Simulation summary

compound  symmetry  system  method  ¹¹B nuclear quadrupole coupling eQV_zz/h [MHz]  spin density integrated over the atom's Voronoi cell [electrons]  integrated p spin density inside the atomic PAW sphere [electrons]
BN  F-43m  vacancy of B, charge 0, spin 3/2, about Td symmetry, nucleus: B with 4 N at 1.56 Å, 2.88 Å from the atom with the most spin, mean of 12 alike  HSE  0.01  -0.002  -0.002